Computed values

Crystal; Symmetry; Method; Remark; Result
C₁₄H₁₄N₄O₆; P-1, No. 2; r²SCAN+rVV10; -; "elastic constant (C11) 22.0 GPa; elastic constant (C12) 14.3 GPa; elastic constant (C13) 11.6 GPa; elastic constant (C22) 21.9 GPa; elastic constant (C23) 10.2 GPa; elastic constant (C33) 20.8 GPa"
O₁₆P₄Sb₃V; Pm, No. 6; r²SCAN+U; -; "mean Bader basin volume (V) 9.4 Å³; mean Bader basin volume (Sb) 17.5 Å³; mean Bader basin volume (P) 2.8 Å³; mean Bader basin volume (O) 15.5 Å³"
CsTl2BrF2; P21/m; r²SCAN+rVV10; -; "electron density of states mass 1.6 m_e; effective density of conduction states at 300 K 5.1e+19 per cm³; distance to the next conduction band 0.25 eV; hole mass 3.0 m_e; hole density of states mass 2.8 m_e; effective density of valence states at 300 K 1.2e+20 per cm³"
Ta2V3Rh; P63/mmc; r2SCAN; -; "states at the Fermi level per eV per atom of its element (Ta 5d) 0.70; states at the Fermi level per eV per atom of its element (V 3d) 0.92; states at the Fermi level per eV per atom of its element (Rh 4d) 0.63"
InMgSn₂Sr; I-4m2, No. 119; r2SCAN; -; "plasma frequency 4.34 eV; rms Fermi velocity 8.19 ×10⁵ m/s; resistivity times mean free path 23.1 ×10⁻¹⁶ Ω m²; lowest plasma frequency 3.35 eV; highest plasma frequency 5.83 eV; resistivity times mean free path along best axis 13.9 ×10⁻¹⁶ Ω m²"
Ni₂Si₂Tb; I4/mmm, No. 139; r2SCAN; -; "reflectance (450 nm) 38 %; reflectance (550 nm) 37 %; reflectance (633 nm) 48 %; reflectance (650 nm) 50 %"
Sc2Rh5SiB2; P4/mbm; r2SCAN; metallic, and in good metals electrons carry most of the heat; "electronic thermal conductivity by Wiedemann Franz at 300 K 27 W/(m K); bulk over shear modulus 2.08; longitudinal sound speed 6.63 km/s; transverse sound speed 3.59 km/s; mean sound speed 4.00 km/s; Debye temperature 509 K; minimum lattice thermal conductivity 1.4 W/(m K)"
AlMoPt₆; P4/mmm, No. 123; r2SCAN; -; "nearest neighbours (Mo–Pt) 2.77 Å; nearest neighbours (Pt–Al) 2.77 Å; nearest neighbours (Pt–Pt) 2.77 Å"
C₁₀H₁₂FNO₃; P2₁, No. 4; r²SCAN+rVV10; -; "mean Bader basin volume (C) 9.2 Å³; mean Bader basin volume (H) 5.2 Å³; mean Bader basin volume (O) 16.1 Å³; mean Bader basin volume (N) 12.0 Å³; mean Bader basin volume (F) 17.2 Å³"
TaNbCAs; P63mc; r2SCAN; -; "elastic constant (C11) 361 GPa; elastic constant (C12) 124 GPa; elastic constant (C13) 165 GPa; elastic constant (C33) 391 GPa; elastic constant (C44) 177 GPa"
Fe₂Ni₉Ti; P4/mmm, No. 123; r2SCAN; -; "interband ε2 (0.5 eV) 48; interband ε2 (0.75 eV) 50; interband ε2 (1 eV) 56; interband ε2 (1.25 eV) 67; interband ε2 (1.5 eV) 49; interband ε2 (2 eV) 36"
GePt₈Sr₂; Amm2, No. 38; r2SCAN; -; "mean Bader basin volume (Sr) 17.0 Å³; mean Bader basin volume (Pt) 20.2 Å³; mean Bader basin volume (Ge) 14.1 Å³"